DFT results

At the LC-ωPBE level, orthorhombic CsRbPdCl4 (space group Pmmm) shows a calculated electronic band gap of 8.93 eV.
At the HSE level, cubic NaAg3ZrSe4 (space group P-43m) (-1% biaxial strain in the (111) plane) shows a calculated electronic band gap of 2.17 eV.
According to HSE12, cubic HfAuZn2 (space group F-43m) (on the lattice of HfPdZn2) has a calculated electronic band gap of 0.00 eV.
According to LDA, monoclinic B4As3P (space group Cm) has an energy of mixing ΔE_mix (reference states: BP and BAs, both in space group P63mc) of 11.85 meV/atom.